At the GGA-PBEsol level, Ti4ZnSiC2 (P-6m2) shows a volume of 13 Å³/atom.
At the r²SCAN level, Zn5S4Te (I-4) shows a lattice constant a of 8.743 Å, a lattice constant c of 5.533 Å, a density of 4.576 g/cm³, a mean distance to the nearest neighbour of 2.366 Å and a mean distance from Zn to its 4 nearest neighbours of 2.399 Å.